DFT results

monolayer MoS2 with 5.7 H per nm² adsorbed, 1.40 nm² supercell by r²SCAN+rVV10 (remark: this coverage is unstable against its neighbours, or a lower structure was missed) → shift of the vacuum level from the unmodified surface, relative to the potential deep in the slab -0.42 eV
a-InGaZnO (In:Ga:Zn = 3:2:1), O atom (bonded to 3 In and 1 Zn at 1.94 to 2.41 Å), quenched sample no. 2, free of defects by r²SCAN with semicore states (remark: such values missed their lab check; a learned potential made the glass) → nuclear quadrupole coupling constant C_Q of ¹⁷O 2.40 MHz
w-Al0.67Sc0.33N(0001) capacitor with SrO-terminated SrMoO3(001) electrodes under short-circuit boundary conditions, 8 cation planes thick, ordered alloy with zigzag chains of the rarer cation, cubic perovskite SrMoO3 strained to fit the film, abrupt single-domain model by LDA on r²SCAN+rVV10 geometries (remark: not checked against measurements; an electrode reconstructed; sensitive to spin; carriers spilled into the film in r2SCAN+rVV10, so barriers and fields reflect a pinned band edge, not the interface) → E_z in the film (+z along the out-of-plane polarization) -13.9 MV/cm
GaN, P_N defect, charge +1, spin 1/2, about C1 symmetry, nucleus: P with 4 Ga at 2.23 to 2.29 Å, part of the defect and with the most spin by DD-PBE0 on HSE06 geometries (remark: the isotropic part lacks core polarization) → ³¹P isotropic hyperfine interaction a_iso 24.5 MHz, anisotropic part of the ³¹P hyperfine tensor, (A∥ − a_iso)/2 135 MHz
yttrium-doped wurtzite GaN (16.7% of cation sites), (0001) thin film, in-plane biaxial strain 0%, one Ga40Y8N48 quasirandom supercell, homogeneous ferroelectric switching along the path through the planar h-BN-like configuration by HSE06 on r²SCAN+rVV10 geometries (remark: not checked against measurements) → energy barrier for polarization reversal 445.2 meV per formula unit
CH3OH/NiSi(010) (Ni/Si-terminated, axis convention b < a < c) by rev-vdW-DF2 (remark: this method missed its lab check) → adsorption energy ΔE_ads (exothermic negative) -0.86 eV, formation energy w.r.t. CH4(g) + H2O(g) + H2(g) 0.31 eV
interstitial F in amorphous In-Ga-O with an In/Ga atomic ratio of 3/1, fluoride site in the -1 state, F–cation distances 2.02 Å (Ga), 2.40 Å (In), 2.43 Å (In), E_F at the CB edge, vs. ½F2 by HISS (remark: a learned potential made the glass; not checked against measurements; one site in one model) → energy of formation for charge state -1 -3.09 eV
silicon (100) surface in the 2×1 reconstruction with one hydrogen atom bonded to each dimer atom, S atom (in ClOS; bonded to O and Cl) of reacted SOCl2 (split into ClOS (on Si) and Cl (on Si)), adsorbate coverage of 0.85 per nm² by r²SCAN+rVV10 (remark: other products may be lower) → bonded S–O distance 1.63 angstrom, bonded S–Cl distance 2.05 angstrom, z coordinate relative to the highest non-hydrogen atom of the slab without adsorbate 2.5 angstrom
hydrogenated amorphous silicon carbonitride (a-SiCN:H, 39 at.% H, Si36N22C28H54 cell), reaction Si-N + H2S → Si-SH + H-N of one molecule with one Si-N bond, at one reaction site screened for a low transition-state energy, with a 1.77 Å bond, first shell of attacked Si: 2 N and 2 C, of leaving N: 1 H and 2 Si at 116° and 118° from that bond by rev-vdW-DF2 on r²SCAN+rVV10 geometries (remark: not checked against measurements; the glass is a bond-switching model) → energy of the unreacted molecule adjacent to the bond vs. the isolated molecule and guest-free glass -0.43 eV
gaseous MoO2Et⁺, singlet, cation of: ethyldioxomolybdenum by ωB97X-D3(BJ) → Mo(center)–O(ligand) distance 1.649 angstrom, Mo(center)–C(ligand) distance 2.056 angstrom, C–Mo–O angle 109 °, O–Mo–O angle 110 °
cubic diamond (C), Si_i defect, charge state 0, 2 unpaired spins by HSE06 (partly with r²SCAN force constants) + T-matrix (remark: not checked against measurements; leaves out scattering by the defect's spin or reorientation; from a small supercell, whose images affect the defect strongly) → resonance frequency for phonon scattering 8.2 THz
adsorbed C2H6 on the Al-terminated γ-TiAl(110) surface by rev-vdW-DF2 → carbon–hydrogen bond length in the adsorbate 1.10 angstrom, internal C-C bond length of the adsorbate 1.53 angstrom
m-HfO2, C_O-N_O complex, charge +2, spin 1/2, on the O site with 3 Hf at a mean 2.08 Å and the O site with 3 Hf at a mean 2.08 Å, about C1 symmetry, nucleus: Hf with 6 O at 2.03 to 2.25 Å and 1 C at 2.38 Å, 2.38 Å from the atom with the most spin by HSE06 (remark: hardly checked against measurements for such a metal; the orbital term is left out, and may be large; the isotropic part lacks core polarization) → A_iso(¹⁷⁷Hf) 45.6 MHz, dipolar ¹⁷⁷Hf hyperfine coupling constant T (A∥ = a_iso + 2T) 5.00 MHz
missing O atom near the interface of amorphous SiO2 with amorphous InGaZnO4, 2.2 Å into the amorphous InGaZnO4 from interface 1, total charge +1, reaction: H in the O vacancy → the vacancy + H on a nearby anion by r²SCAN + transition-state theory with a kT/h prefactor (remark: one path at one site in one model; may include a change elsewhere in the stack; not checked against measurements) → log10 of the ZPE-corrected forward rate constant in s⁻¹ at 125 °C -5.0, log10 of the ZPE-corrected forward rate constant in s⁻¹ at 400 °C 2.5
bare monoclinic ZrO2(-111), surface Zr atom (bonded to 5 O, and to F of the adsorbate; 1.0 Å below the adsorbate-free surface's top heavy atom) beside reacted NF3 (split into NO (with O from the slab, with no bond to the surface) and 3 × F (on Zr)), coverage 0.75 per nm² by r²SCAN ΔSCF on r²SCAN+rVV10 geometries (remark: its lab check passed, but had no case like this; other products may be lower; less sure for a transition metal in a compound) → Zr 3d5/2 chemical shift referenced to the substrate's own Zr 3d5/2 line 0.38 eV, initial-state contribution to the Zr 3d5/2 core-level shift relative to the substrate peak 0.24 eV, core-hole screening contribution to the Zr 3d5/2 BE shift relative to the substrate signal 0.14 eV
TiI4 + CH3OH → Ti(CH3O)I3 + HI (gas-phase protonolysis) by CCSD(T)//ωB97X-D3(BJ) (remark: the same calculation in ωB97M-V missed its lab check on transition metals' reaction enthalpies) → molar reaction enthalpy Δ_rH at T = 298 K -20.4 kJ mol⁻¹
non-crystalline Ta2O5 with 4.7 OH groups per square nanometre and Ru(EtCp) grafted onto O by reaction of 1,1′-diethylruthenocene with a surface O-H group (EtCpH eliminated), reaction Ru(EtCp)* + H2 → RuH(EtCp)* + H* (with that H on an atom that held the fragment), surface cell area 1.27 nm² by rev-vdW-DF2//r²SCAN+rVV10 (remark: not checked against measurements; one patch of a glass that a learned potential made; the adsorbed molecule has a nearly broken bond; the slab has a lower form) → activation energy E_a referenced to the adsorbed state 1.19 eV
Al3Nb (I4/mmm), Al on Nb's site paired with one Nb vacancy, D022 structure by PBEsol (remark: the same calculation in r2SCAN missed its lab check on diffusion in compounds) → effective energy of formation of the defect at 300 °C, stoichiometric crystal 4.26 eV
reaction dmbd* → CH3C(CH)C(CH2)CH3* + H* on Ru(0001), dmbd: 2,3-dimethylbutadiene by r²SCAN+rVV10//rev-vdW-DF2 (remark: not checked against measurements) → ΔE of reaction with adsorbates at infinite separation -0.47 eV
Nb (No. 229), migration of a substitutional Zn impurity atom into a neighboring V_Nb, 2.86 Å hop along (0.5, 0.5, 0.5) in fractional coordinates by PBEsol (remark: not checked against measurements) → migration barrier 0.72 eV
gas-phase NH2⁺ formation via e⁻ + B(NH2)2 → B(NH2) + NH2⁺ + 2e⁻ by CCSD(T)//ωB97X-D3(BJ) (remark: not checked against measurements) → thermochemical threshold at 0 K 14.91 eV
Zn at the Σ19 symmetric tilt grain boundary of bcc Mo with boundary plane (116) and tilt axis [1-10], substitutional at the most open Mo site, one solute per 0.61 nm² by r2SCAN (remark: this method missed its lab check) → dopant or impurity segregation energy, bulk Mo substitutional site as zero (negative if trapped) -0.38 eV
Mg-doped, O-deficient tetragonal Hf0.5Zr0.5O2 (P42/nmc) with Mg on 3.12% of cation sites and compensating vacancies on 1.56% of O sites, film constrained in plane to the (111) net of the polar phase, biaxially strained by 0%, own lowest-energy orientation, alloy modeled by one Zr16Hf15MgO63 SQS by r²SCAN+rVV10 (remark: this method missed its lab check) → tr(ε^S)/3 (static, relative) 55.5, static κ normal to the film at fixed strain, fourfold axis about 55° off the film normal 61.3, smallest principal static relative permittivity, strain-clamped 18.9, median principal value of the static relative permittivity tensor, constant strain 65.1, largest principal static relative permittivity ε^S 82.6
gas-phase reaction Ru(dmap)3 → Ru(dmap)2 + dmap, dmap: 1-dimethylamino-2-propoxo by ωB97M-V//PBE0-D3(BJ) (remark: not checked against measurements; a ground state's spin is unsure) → enthalpy of bond dissociation at 298 K 276.4 kJ mol⁻¹, reaction Gibbs free energy at 298 K and 1 bar 201 kJ mol⁻¹, reaction Gibbs free energy at 500 K and 1 bar 151 kJ mol⁻¹, reaction Gibbs free energy at 700 K and 1 bar 101 kJ mol⁻¹